DFT results

| Crystal | Case | Functional | Remark | Result |
|---|---|---|---|---|
| amorphous TiO2 with 4.1 OH per nm² | reaction O-H* + MoCl5 → O-MoCl4* + HCl at a full inhibitor layer of acetylacetone (enol) (bound by Hacac + OH* → C5H7O2* + H2O; 2.0 per nm²), 1.46 nm² cell, gas at 10 Pa | transition-state theory on HSE06-D3(BJ)//r2SCAN+rVV10 | not checked against measurements; one patch of a glass that a learned potential made; with estimated vibrations | log10(r_net / s⁻¹) per site at 250 °C, competing reactions neglected 4.1; log10(r_net / s⁻¹) per site at 400 °C, competing reactions neglected 4.0; log10(r_net / s⁻¹) per site at 550 °C, competing reactions neglected 3.6 |
| a-Si3N4 surface bearing 4.3 NH2 groups and 4.3 NH groups per nm² | reaction N-[C2H6ClSi]* + Hf(NMe2)4 → N-Hf(NMe2)3* + [C2H6ClSi]NMe2 (Hf(NMe2)4 = tetrakis(dimethylamido)hafnium) at a full inhibitor layer of dichlorodimethylsilane (bound by SiMe2Cl2 + H* → SiC2H6Cl* + HCl; 2.6 per nm²), surface cell area 1.16 nm², p = 10 Pa | transition-state theory on HSE06-D3(BJ)//r2SCAN+rVV10 | not checked against measurements; from a constrained structure, not a true saddle; its edge-sharing tetrahedra may be unusually reactive; one patch of a glass that a learned potential made; the final products' energy is unknown; the slab has a lower form; with estimated vibrations | log10(r_net / s⁻¹) per site at 150 °C, competing reactions neglected -56.4; log10(r_net / s⁻¹) per site at 250 °C, competing reactions neglected -46.9; log10(r_net / s⁻¹) per site at 350 °C, competing reactions neglected -40.5 |
| dried a-SiO2 with strained, exposed Si sites and 1.4 free OH/nm² | reaction [C6H6N]* + Ru(tmm)(CO)3 → [C6H6N]Ru(tmm)(CO)2* + CO (Ru(tmm)(CO)3 = tricarbonyl(trimethylenemethane)ruthenium) at a full inhibitor layer of aniline (bound by aniline → C6H6N* + H*; 1.4 per nm²), less one molecule per cell,, surface cell area 1.45 nm², p = 10 Pa | transition-state theory on optB88-vdW//r2SCAN+rVV10 | not checked against measurements; an unconfirmed saddle; one patch of a glass that a learned potential made; the separated products may be too high; the slab has a lower form; with estimated vibrations | log10(r_net / s⁻¹) per site at 150 °C, competing reactions neglected -16.4; log10(r_net / s⁻¹) per site at 250 °C, competing reactions neglected -13.4; log10(r_net / s⁻¹) per site at 350 °C, competing reactions neglected -11.4 |
| bare Mo(110) | reaction C6H13* → C6H12 + H* at a full inhibitor layer of hexanethiol (bound by HexSH → C6H13* + S* + ½ H2; 2.6 per nm²), 1.54 nm² cell | transition-state theory on optB88-vdW//r2SCAN+rVV10 | r2SCAN+rVV10 missed its lab check on layers' densities and losses; the loss may only thin the layer | log10(r_net / s⁻¹) per site at 150 °C, competing reactions neglected 4.5; log10(r_net / s⁻¹) per site at 250 °C, competing reactions neglected 7.2; log10(r_net / s⁻¹) per site at 350 °C, competing reactions neglected 9.0; log10(r_net / s⁻¹) per site at 450 °C, competing reactions neglected 10.3 |
| native oxide of Co metal (wurtzite CoO(0001) model, 5.7 bridging OH groups per nm²) | reaction O-H* + Ru(EtCp)2 → O-Ru(EtCp)* + EtCpH (Ru(EtCp)2 = bis(ethylcyclopentadienyl)ruthenium) at a full inhibitor layer of acetylacetone (enol) (bound by Hacac + OH* → C5H7O2* + H2O; 2.8 per nm²), less one molecule per cell,, surface cell area 1.40 nm², p = 10 Pa | transition-state theory on HSE06-D3(BJ)//r2SCAN+rVV10 | not checked against measurements; an unconfirmed saddle; other bonds change too; with estimated vibrations | log10(r_net / s⁻¹) per site at 150 °C, competing reactions neglected -30.7; log10(r_net / s⁻¹) per site at 250 °C, competing reactions neglected -25.0; log10(r_net / s⁻¹) per site at 350 °C, competing reactions neglected -21.2 |
| Si(100)-(2×1), with one H on each dimer atom | reaction Si-H* + Hf(MeCp)2Me(OMe) → Si-Me* + HfH(MeCp)2(OMe) (Hf(MeCp)2Me(OMe) = methoxo(methyl)bis(methylcyclopentadienyl)hafnium), 1.18 nm² cell, gas at 10 Pa | transition-state theory on HSE06-D3(BJ)//r2SCAN+rVV10 | r2SCAN+rVV10 missed its lab check on sticking probabilities; with estimated vibrations | log10(r_net / s⁻¹) per site at 150 °C, competing reactions neglected -9.8; log10(r_net / s⁻¹) per site at 250 °C, competing reactions neglected -8.5; log10(r_net / s⁻¹) per site at 350 °C, competing reactions neglected -7.6; log10(r_net / s⁻¹) per site at 450 °C, competing reactions neglected -7.0 |
| clean W(110) | reaction Hf(MeCp)2Me(OMe) → C14H19HfO* + H* (by C-H scission; Hf(MeCp)2Me(OMe) = methoxo(methyl)bis(methylcyclopentadienyl)hafnium) at a full inhibitor layer of acetic acid (bound by AcOH → C2H3O2* + ½ H2; 7.4 per nm²), less one molecule per cell,, surface cell area 1.48 nm², p = 10 Pa | transition-state theory on optB88-vdW//r2SCAN+rVV10 | not checked against measurements; a product has no bond to the surface, and might desorb; an unconfirmed saddle; assumes that the H is carried off; with estimated vibrations | log10(r_net / s⁻¹) per site at 150 °C, competing reactions neglected -23.7; log10(r_net / s⁻¹) per site at 250 °C, competing reactions neglected -20.0; log10(r_net / s⁻¹) per site at 350 °C, competing reactions neglected -17.4 |
| hydroxylated m-ZrO2(-111) with 4.5 bridging OH/nm² | reaction O-H* + Hf(NMe2)4 → O-Hf(NMe2)3* + HNMe2 (Hf(NMe2)4 = tetrakis(dimethylamido)hafnium) at a full inhibitor layer of butanethiol (bound by BuSH + OH* → C4H9S* + H2O; 3.0 per nm²), less one molecule per cell,, surface cell area 1.33 nm², p = 10 Pa | transition-state theory on rev-vdW-DF2//r2SCAN+rVV10 | not checked against measurements; an unconfirmed saddle; the separated products may be too high; with estimated vibrations | log10(r_net / s⁻¹) per site at 150 °C, competing reactions neglected -4.9; log10(r_net / s⁻¹) per site at 250 °C, competing reactions neglected -5.5; log10(r_net / s⁻¹) per site at 350 °C, competing reactions neglected -5.9 |
| bare Co(0001) | reaction [C6H5N]H* + Ru(EtCp)2 → [C6H5N]Ru(EtCp)* + EtCpH (Ru(EtCp)2 = bis(ethylcyclopentadienyl)ruthenium) at a full inhibitor layer of aniline (bound by aniline → C6H6N* + ½ H2; 2.0 per nm²), 1.47 nm² cell, gas at 10 Pa | transition-state theory on optB88-vdW//r2SCAN+rVV10 | not checked against measurements; with estimated vibrations | log10(r_net / s⁻¹) per site at 150 °C, competing reactions neglected -15.3; log10(r_net / s⁻¹) per site at 250 °C, competing reactions neglected -12.4; log10(r_net / s⁻¹) per site at 350 °C, competing reactions neglected -10.6 |
| clean TiN(100) | reaction [C4H7O]* + Ru(tmm)(CO)3 → [C4H7O]Ru(tmm)(CO)2* + CO (Ru(tmm)(CO)3 = tricarbonyl(trimethylenemethane)ruthenium) at a full inhibitor layer of butanal (bound by butanal → C4H7O* + ½ H2; 5.6 per nm²), surface cell area 1.78 nm², p = 10 Pa | transition-state theory on optB88-vdW//r2SCAN+rVV10 | not checked against measurements; an unconfirmed saddle; its electronic state is in doubt; the separated products may be too high; with estimated vibrations | log10(r_net / s⁻¹) per site at 150 °C, competing reactions neglected -29.2; log10(r_net / s⁻¹) per site at 250 °C, competing reactions neglected -24.1; log10(r_net / s⁻¹) per site at 350 °C, competing reactions neglected -20.6 |
| amorphous Al2O3 with 7.2 OH per nm² | reaction O-H* + Mo(NtBu)2(NMe2)2 → O-Mo(NtBu)2(NMe2)* + HNMe2 (Mo(NtBu)2(NMe2)2 = bis(tert-butylimido)bis(dimethylamido)molybdenum) at a full inhibitor layer of aniline (bound by aniline + OH* → C6H6N* + H2O; 4.5 per nm²), 1.11 nm² cell, gas at 10 Pa | transition-state theory on optB88-vdW//r2SCAN+rVV10 | not checked against measurements; a surface atom is drawn up, over an unknown barrier; crowded by its periodic images; from a constrained structure, not a true saddle; one patch of a glass that a learned potential made; the final products' energy is unknown; the slab has a lower form; with estimated vibrations | log10(r_net / s⁻¹) per site at 150 °C, competing reactions neglected -122.0; log10(r_net / s⁻¹) per site at 250 °C, competing reactions neglected -99.8; log10(r_net / s⁻¹) per site at 350 °C, competing reactions neglected -84.7 |
| clean Cu(111) | reaction [C5H7O2]* + HfCp2Cl2 → Cl* + [C5H7O2]Hf(C5H5)2Cl* (HfCp2Cl2 = dichlorobis(cyclopentadienyl)hafnium) at a full inhibitor layer of acetylacetone (enol) (bound by Hacac → C5H7O2* + ½ H2; 2.7 per nm²), surface cell area 1.48 nm², p = 10 Pa | transition-state theory on optB88-vdW//r2SCAN+rVV10 | not checked against measurements; a higher saddle may lie on the way; a product has no bond to the surface, and might desorb; an unconfirmed saddle; the product can fall back, so it assumes a further step that takes 1 s; with estimated vibrations | log10(r_net / s⁻¹) per site at 150 °C, competing reactions neglected -0.4; log10(r_net / s⁻¹) per site at 250 °C, competing reactions neglected -0.6; log10(r_net / s⁻¹) per site at 350 °C, competing reactions neglected -1.3 |
| bare Ru(0001) | reaction SiH3(NiPr2) → SiH2(NiPr2)* + H* (SiH3(NiPr2) = (diisopropylamino)silane) at a full inhibitor layer of aniline (bound by aniline → C6H6N* + ½ H2; 1.9 per nm²), 1.57 nm² cell, gas at 10 Pa | transition-state theory on r2SCAN+rVV10 | not checked against measurements; assumes that the H is carried off; with estimated vibrations | log10(r_net / s⁻¹) per site at 150 °C, competing reactions neglected 4.3; log10(r_net / s⁻¹) per site at 250 °C, competing reactions neglected 4.3; log10(r_net / s⁻¹) per site at 350 °C, competing reactions neglected 4.3 |
| a-MoO3 surface (4.1 OH nm⁻²) representing the native oxide of molybdenum | reaction O-H* + HfCp(NMe2)3 → O-Hf(C5H5)(NMe2)2* + HNMe2 (HfCp(NMe2)3 = (cyclopentadienyl)tris(dimethylamido)hafnium), surface cell area 1.46 nm², p = 10 Pa | transition-state theory on r2SCAN+rVV10 | this method missed its lab check on sticking probabilities; an electron probably moves on adsorption; an upper limit; no saddle was found; one patch of a glass that a learned potential made | log10(r_net / s⁻¹) per site at 150 °C, competing reactions neglected 4.1; log10(r_net / s⁻¹) per site at 250 °C, competing reactions neglected 4.1; log10(r_net / s⁻¹) per site at 350 °C, competing reactions neglected 4.0; log10(r_net / s⁻¹) per site at 450 °C, competing reactions neglected 4.0 |
| amorphous HfO2 with 6.7 OH per nm² | reaction O-H* + Ru(EtCp)2 → O-Ru(EtCp)* + EtCpH (Ru(EtCp)2 = bis(ethylcyclopentadienyl)ruthenium) at a full inhibitor layer of (dimethylamino)trimethylsilane (bound by SiMe3(NMe2) + H* → SiC3H9* + C2H7N; 2.5 per nm²), 1.19 nm² cell, gas at 10 Pa | transition-state theory on ωB97M-V//r2SCAN+rVV10 | not checked against measurements; an unconfirmed saddle; one patch of a glass that a learned potential made; with estimated vibrations | log10(r_net / s⁻¹) per site at 150 °C, competing reactions neglected -29.3; log10(r_net / s⁻¹) per site at 250 °C, competing reactions neglected -24.1; log10(r_net / s⁻¹) per site at 350 °C, competing reactions neglected -20.5 |
| amorphous WO3 with 4.1 OH per nm² (a model of tungsten's native oxide) | reaction [C4H9O3P]H* + Ru(EtCp)2 → [C4H9O3P]Ru(EtCp)* + EtCpH (Ru(EtCp)2 = bis(ethylcyclopentadienyl)ruthenium) at a full inhibitor layer of butylphosphonic acid (bound by BuPO3H2 + OH* → PC4H10O3* + H2O; 1.4 per nm²), less one molecule per cell,, 1.46 nm² cell, gas at 10 Pa | transition-state theory on rev-vdW-DF2//r2SCAN+rVV10 | not checked against measurements; one patch of a glass that a learned potential made; the product can fall back, so it assumes a further step that takes 1 s; with estimated vibrations | log10(r_net / s⁻¹) per site at 150 °C, competing reactions neglected -16.2; log10(r_net / s⁻¹) per site at 250 °C, competing reactions neglected -14.1; log10(r_net / s⁻¹) per site at 350 °C, competing reactions neglected -11.2 |